* Cu2In2Sb (No. 12), Li_Cu center, 1/12 substitution: PET-OMat-S (machine-learned potential) ΔE_sub -0.73 eV
* Ti5Co6Ni (No. 71): EAM (force field) (remark: doubtful: it relaxed to a cell whose proportions differ from the given one's by over 8%) lowest ω_opt(Γ) (< 0 if imaginary) 94.46 1/cm